DFT results

cubic MnPd2As (Fm-3m)
functional: r²SCAN
heat of formation: -0.35 eV atom⁻¹

orthorhombic ZrTiIr (Pnma)
functional: r²SCAN
heat of formation: -0.81 eV atom⁻¹

Ag3Zn2Al3 (P-1)
functional: r²SCAN
heat of formation: 0.01 eV atom⁻¹

Ba2Au3Zn4Al (P-4m2)
functional: r²SCAN
heat of formation: -0.47 eV atom⁻¹